La2PtSnO6 in R-3 by DFT (PBE) (remark: doubtful: it includes the strain energy of another functional's geometry) => formation energy from the elements -2.03 eV atom⁻¹
HfZr3O8 in P-4m2, +1% biaxial strain in the (001) plane by DFT (PBEsol) => mean atomic volume 11.2 Å3/atom
ordered Ge0.5Si0.5O2 in P-3m1, no. 164, 2 GPa by DFT (PBE) (remark: doubtful) => mean atomic volume 19.3 Å3/atom
wurtzite MgSe by DFT (PBEsol) => unit-cell edge length a 4.220 Å, c-axis length 6.781 Å, theoretical density 3.280 g/cc, average nearest-neighbor distance 2.569 Å, shortest Se–X distance (X in the first shell) 2.569 Å, longest Se–neighbour distance in the first coordination sphere 2.576 Å [measured: a = 4.145, c = 6.723 Å (hexagonal); MgSe (phase not stated): density = 4.21 g/cm³]
NiW in P4/mmm, no. 123, biaxially strained by -3.6% in the (001) plane by DFT (PBEsol) => unit-cell edge length a 2.556 Å, c-axis length 3.864 Å, theoretical density 15.95 g/cc, average nearest-neighbor distance 2.556 Å, shortest W–X distance (X in the first shell) 2.556 Å, longest W–neighbour distance in the first coordination sphere 2.646 Å
NiAs-type TiS, biaxially strained by +2.25% in the (0001) plane by PET-OMAD-S (machine-learned potential) (remark: without LO-TO splitting) => highest phonon wavenumber at q = 0 (without LO–TO splitting) 339 1/cm
GaIn3P2As2 in P3m1, no. 156 by MACE-MPA-0 (machine-learned potential) => formation energy from the elements -0.26 eV atom⁻¹
Mg10GeBi in C2, no. 5 by DFT (PBE) => mean atomic volume 22.9 Å3/atom